- diamond cubic elemental silicon in Fd$\bar{3}$m, selenium-bismuth pair (SeSi–BiSi), charge 0, spin 1/2, about C3v symmetry, nucleus: Bi with 3 Si at 2.62 to 2.63 Å and 1 Se at 3.16 Å, part of the defect, 3.86 Å from the atom with the most spin: PBEsol on HSE06 geometries (remark: probably depends on the cell's size; rough, as it's sensitive to the k-mesh; the isotropic part lacks core polarization) isotropic ²⁰⁹Bi hyperfine coupling a 259 MHz, anisotropic ²⁰⁹Bi hyperfine constant b (A∥ = a + 2b) 0.80 MHz